First-principles data

Hf3BC2 [No. 139], under 4 GPa pressure
functional: DFT (PBE)
volume change: -1.793 %

Ag2CoGaF7 [No. 74]
functional: PBE+U
V/N: 13.9 Å3/atom